First-principles data

Within r2SCAN, Co-for-Ni substitution at the Σ5 (210)[001] symmetric tilt grain boundary in NiAl of CsCl type (area per solute atom of 0.73 nm²) (remark: not checked against measurements) is found to have a lowest segregation energy, referenced to a substitutional site in bulk NiAl (negative values favour segregation) of 0.02 eV.